Simulation summary

formula & space group & case & theory & remark & result \\
\hline
Mo & Im$\bar{3}$m & free-standing 0.73 nm thick (111) film, 8 atomic layers, with 5.8 Cl atoms/nm² adsorbed in an ordered layer on the top face, 300 K, current along [10-1] & RPBE on rescaled r2SCAN geometries & not checked against measurements & ballistic conductance per unit width G/W 5.72 G₀/nm; ballistic conductance per unit cross-sectional area 0.605 ×10¹⁵ S/m²; (G$_{bal}$/A)/(G$_{bal}$/A)_bulk 0.518; fraction of bulk conductivity at the same constant scattering time 0.152; ballistic conductance relative to the clean film along the same crystal direction 0.803 \\
MoP & P$\bar{6}$m2 & free-standing 0.84 nm thick (10-10) film, 6 atomic layers, unlike faces with the top one P-terminated, with 9.7 F atoms/nm² adsorbed in an ordered layer on the top face, 300 K, current along [0001] & PBEsol + non-self-consistent spin-orbit coupling on rescaled r2SCAN geometries & not checked against measurements & ballistic conductance per width G/W at -0.2 eV relative to the Fermi level 7.72 G₀/nm; ballistic conductance per width G/W at -0.1 eV relative to the Fermi level 8.17 G₀/nm; ballistic conductance per width G/W at +0.1 eV relative to the Fermi level 7.61 G₀/nm; ballistic conductance per width G/W at +0.2 eV relative to the Fermi level 6.08 G₀/nm \\
Cu & Fm$\bar{3}$m & free-standing 3.1 nm thick (111) film, 15 atomic layers, with 9 H atoms/nm² adsorbed in an ordered layer on the top face, 300 K, current along [10-1] & PBEsol on rescaled r2SCAN geometries & not checked against measurements & ballistic conductance per width G/W at -0.2 eV relative to the Fermi level 33.0 G₀/nm; ballistic conductance per width G/W at -0.1 eV relative to the Fermi level 32.9 G₀/nm; ballistic conductance per width G/W at +0.1 eV relative to the Fermi level 32.5 G₀/nm; ballistic conductance per width G/W at +0.2 eV relative to the Fermi level 32.6 G₀/nm \\
Rh & Fm$\bar{3}$m & free-standing 1.1 nm thick (111) film, 5 atomic layers, 300 K, current along [10-1] & RPBE on rescaled r2SCAN geometries & not checked against measurements; functionals differ widely on its moments & ballistic conductance per width G/W at -0.2 eV relative to the Fermi level 27.4 G₀/nm; ballistic conductance per width G/W at -0.1 eV relative to the Fermi level 26.2 G₀/nm; ballistic conductance per width G/W at +0.1 eV relative to the Fermi level 25.3 G₀/nm; ballistic conductance per width G/W at +0.2 eV relative to the Fermi level 25.1 G₀/nm \\
IrAl & Pm$\bar{3}$m & free-standing 1.06 nm thick (110) film, 5 atomic layers, with 7.9 H atoms/nm² adsorbed in an ordered layer on the top face, 300 K, current along [1-10] & PBEsol on rescaled r2SCAN geometries & not checked against measurements & ballistic conductance per width G/W at -0.2 eV relative to the Fermi level 7.06 G₀/nm; ballistic conductance per width G/W at -0.1 eV relative to the Fermi level 6.36 G₀/nm; ballistic conductance per width G/W at +0.1 eV relative to the Fermi level 5.45 G₀/nm; ballistic conductance per width G/W at +0.2 eV relative to the Fermi level 5.26 G₀/nm \\
RuAl & Pm-3m & free-standing 0.78 nm thick (111) film, 9 atomic layers, both faces Al-terminated, 300 K, current along [10-1] & PBEsol + non-self-consistent spin-orbit coupling on rescaled r2SCAN geometries & not checked against measurements & ballistic conductance per unit width G/W 5.13 G₀/nm; ballistic conductance per unit cross-sectional area 0.514 ×10¹⁵ S/m²; (G$_{bal}$/A)/(G$_{bal}$/A)_bulk 0.384; fraction of bulk conductivity at the same constant scattering time 0.190 \\
Ir & Fm$\bar{3}$m & free-standing 2.22 nm thick (111) film, 10 atomic layers, 300 K, current along [10-1] & RPBE on rescaled r2SCAN geometries & not checked against measurements & ballistic conductance per unit width G/W 51.2 G₀/nm; ballistic conductance per unit cross-sectional area 1.77 ×10¹⁵ S/m²; (G$_{bal}$/A)/(G$_{bal}$/A)_bulk 0.887; fraction of bulk conductivity at the same constant scattering time 0.727 \\
CoSi$_{2}$ & Fm$\bar{3}$m & free-standing 0.71 nm thick (100) film, 5 atomic layers, both faces Si-terminated, with 7.1 N atoms/nm² adsorbed in an ordered layer on the top face, 300 K, current along [001] & r²SCAN & not checked against measurements & ballistic conductance per unit width G/W 5.08 G₀/nm; ballistic conductance per unit cross-sectional area 0.556 ×10¹⁵ S/m²; (G$_{bal}$/A)/(G$_{bal}$/A)_bulk 0.702; fraction of bulk conductivity at the same constant scattering time 0.495; ballistic conductance relative to the clean film along the same crystal direction 0.632 \\
NiAl & Pm$\bar{3}$m & free-standing 1.82 nm thick (110) film, 9 atomic layers, with 8.6 O atoms/nm² adsorbed in an ordered layer on the top face, 300 K, current along [1-10] & r²SCAN & not checked against measurements & ballistic conductance per unit width G/W 13.7 G₀/nm; ballistic conductance per unit cross-sectional area 0.582 ×10¹⁵ S/m²; (G$_{bal}$/A)/(G$_{bal}$/A)_bulk 0.566; fraction of bulk conductivity at the same constant scattering time 0.391; ballistic conductance relative to the clean film along the same crystal direction 0.650 \\
Ru & P6$_{3}$/mmc & free-standing 1.17 nm thick (10-10) film, 10 atomic layers, both faces Ru-terminated and cut 0.78 Å above the next layer, with 8.7 O atoms/nm² adsorbed in an ordered layer on the top face, 300 K, current along [0001] & PBEsol on rescaled r2SCAN geometries & not checked against measurements; functionals differ widely on its moments & ballistic conductance per width G/W at -0.2 eV relative to the Fermi level 12.9 G₀/nm; ballistic conductance per width G/W at -0.1 eV relative to the Fermi level 13.7 G₀/nm; ballistic conductance per width G/W at +0.1 eV relative to the Fermi level 12.6 G₀/nm; ballistic conductance per width G/W at +0.2 eV relative to the Fermi level 13.0 G₀/nm \\